DFT results

formula & space group & system & theory & remark & result \\
\hline
h-BN-like GaN with 33.3% Y substitution on the cation sublattice, layers constrained to be planar & - & clamped to the wurtzite phase's (0001) plane at -1% biaxial strain, one quasi-random Ga32Y16N48 cell & r2SCAN & not checked against measurements & cell parameter a 3.371 angstrom; lattice constant c 5.423 angstrom \\
cyclo[CCH$_2$CH$_2$CHCHCHCH$_2$CH](ads) + O(ads) → cyclo[CCCH$_2$CH$_2$CHCHCHCH$_2$](ads) + OH(ads) on Rh(211) & - & - & rev-vdW-DF2 & - & transition-state C–H bond length for the bond being broken 1.37 angstrom; d$_{TS}$(H-O), forming bond 1.35 angstrom; magnitude of the imaginary frequency at the transition state in the rigid-slab approximation 1571 1/cm; net adsorbate charge at the transition state from Bader analysis -0.89 e; ZPE correction to E$_a$,fwd -0.16 eV \\
Sc(CH3NC(CH3)NCH2) adsorbed on Al/Sc-terminated Al3Sc(111) precovered with 12.1 N per nm² & - & 1.16 nm² cell & rev-vdW-DF2 & the surface itself rearranges; the layer rearranges into a lower form than its reference; the layer has a lower arrangement that the search missed; may include a further rebuilding of the surface & shortest adsorbate-surface Sc-Sc bond length 2.72 angstrom; nearest surface Al distance from adsorbate Sc 3.18 angstrom; nearest surface Al distance from adsorbate C 2.01 angstrom; nearest surface Al distance from adsorbate N 2.13 angstrom; maximum C-N bond length within the adsorbate 1.51 angstrom; internal C-C bond length of the adsorbate 1.50 angstrom \\
ZrO$_2$ in the tetragonal P42/nmc phase with 12.5% indium and 12.5% tantalum substitution on the cation sublattice & - & stress-free, one quasi-random Zr24In4Ta4O64 cell & r2SCAN+rVV10 & - & O effective coordination number 3.1; mean bond distance of O to its bonded neighbours 2.118 angstrom \\
a-InZnO (In:Zn = 1:3) & - & O atom (bonded to 2 In and 2 Zn; to 2 In and 1 Zn without the defect; 3.46 Å from the defect) at an O vacancy holding one H (charge +1; as H on metal; the missing O was bonded to 2 In and 2 Zn; nearest metals Zn at 1.8 Å, In at 2.2 Å, In at 2.4 Å, Zn at 2.6 Å and Zn at 3.0 Å) & r2SCAN & not checked against measurements; a learned potential made the glass; without the cell's charged background, about 0.2 eV higher per unit of positive charge; with the core hole its sign may differ & initial-state chemical shift of the O 1s binding energy from its mean in the defect-free film -0.50 eV; initial-state O 1s core-level binding energy shift relative to the same atom in the defect-free structure 0.24 eV \\
α-quartz SiO$_2$ & P3$_2$21, No. 154 & carbon-copper pair (C$_{O}$–Cu$_{i}$), charge +1, spin 1, about C1 symmetry, nucleus: O with 2 Si at 1.64 to 1.68 Å and 1 Cu at 2.05 Å, 2.6 Å from the atom with the most spin & PBEsol on HSE06 geometries & the ground state is unsure & a$_{iso}$(¹⁷O) -21.8 MHz; ¹⁷O anisotropic hfi parameter (A∥ − a)/2 -6.83 MHz; N↑ − N↓ in the atom's Voronoi cell 0.085 electrons \\
amorphous Zr2Al2O7 & - & one H2O molecule & r2SCAN on r2SCAN+rVV10 geometries & not checked against measurements; a learned potential made the glass; for the intact gas, which may also react with the glass & binding energy at the deepest site in the host (free gas as zero, negative if bound, median across 5 cells) -0.41 eV \\
free-standing (001) slab of monoclinic (P21/c) HfO$_2$ with 6 cation layers & - & with 2 HF taken up on each face per 26 Å² cell & one-shot HSE06 on r2SCAN+rVV10 orbitals and geometries & not checked against measurements; sensitive to the arrangement of H; the k-mesh can miss a band edge & ionization energy (IE) on the side with the higher vacuum energy 8.74 eV; ionisation energy I measured to the lower of the slab's two vacuum levels 8.17 eV; electron affinity χ on the side with the higher vacuum level 2.87 eV; E$_{EA}$ on the low-vacuum-level side of the slab 2.29 eV; calculated band gap E$_g$ (counting any surface states) 5.9 eV \\
clean monoclinic ZrO$_2$($\bar{1}$11) slab & - & surface Zr atom (bonded to 6 O, and to Cl of the adsorbate; 1.3 Å below the adsorbate-free surface's top heavy atom; one of 4 alike) beside reacted SiCl4 (split into Cl3Si (on O and Zr) and Cl (on Zr)), coverage 0.75 per nm² & r2SCAN ΔSCF on r2SCAN+rVV10 geometries & its lab check passed, but had no case like this; its calibration, in a metal, may not carry over; other products may be lower; less sure for a transition metal in a compound & binding energy E$_b$ of the zirconium 3d5/2 level with respect to the vacuum level of the surface without adsorbates (calibrated to one measured line) 186.80 eV \\
4H-SiC & P6$_3$mc, No. 186 & manganese replacing silicon (Mn$_{Si}$), 4H polytype, charge +1, spin 1, on the hexagonal site of Si, about C3v symmetry, nucleus: Mn with 4 C at 1.91 to 1.92 Å, part of the defect and with the most spin & HSE06 & transition-metal guests' couplings missed their lab check; may be spin-contaminated; the orbital term is left out, and may be large & isotropic ⁵⁵Mn HFC a$_{iso}$ -66.7 MHz; ⁵⁵Mn anisotropic hyperfine coupling b (A∥ = a + 2b) 0.71 MHz \\
non-crystalline In–Ga–Zn oxide with [In]:[Ga]:[Zn] = 3:2:1 & - & In atom (bonded to 6 O; 2.44 Å from the defect) at an O vacancy (charge +2; the missing O was bonded to 2 In and 1 Ga; nearest metals In at 2.0 Å, In at 2.4 Å, Ga at 2.6 Å, Ga at 3.0 Å and Ga at 3.4 Å) & r2SCAN & such values missed their lab check, which had only other elements; a learned potential made the glass & C_Q (e²qQ/h) of ¹¹⁵In -156 MHz; asymmetry parameter η of the electric field gradient tensor 0.75 \\
WSi$_2$ & - & (1 1 $\bar{1}$)-oriented surface, C11b structure, unreconstructed, vicinal to (110), second lowest-energy edge termination in PBEsol at midway chemical potentials, whose least coordinated atom is Si with 5 neighbours, stoichiometric & r2SCAN+rVV10 on rescaled PBEsol geometries & not checked against measurements & specific surface energy 2.8 J/m2 \\